1. C₂₂H₂₄Te₄ (space group P-1, #2): HSE06+D3(BJ) (remark: doubtful: the cell isn't fully relaxed) electron effective mass 3.73 m_0
2. Ta₂NbTe₄ (space group Pm, #6): DFT-PBEsol formation energy per atom -0.4 eV atom⁻¹